Calculated properties

[r2SCAN-D4//ωB97X-D3(BJ)] gas-phase dissociative electron attachment e⁻ + nPrSH → CH3CH2CH2S + H⁻, parent molecule: 1-propanethiol (remark: not checked against measurements): minimum energy thermochemically required for the reaction at 0 K = 2.87 eV
[ωB97M-V//ωB97X-D3(BJ)] gas-phase ion-pair formation e⁻ + ZrCl(OMe)2 → Zr(OMe)2⁺ + Cl⁻ + e⁻ (remark: not checked against measurements): minimum energy thermochemically required for the reaction at 0 K = 7.63 eV
[CCSD(T)//ωB97X-D3(BJ)] the gas-phase dissociative ionization e⁻ + MoHF → MoF + H⁺ + 2 e⁻ (remark: not checked against measurements): minimum energy thermochemically required for the reaction at 0 K = 16.16 eV
[CCSD(T)//ωB97X-D3(BJ)] dissociative electron attachment to gas-phase SnH2(SiH3) forming SiH3⁻ and SnH2 (remark: not checked against measurements): minimum energy thermochemically required for the reaction at 0 K = 0.33 eV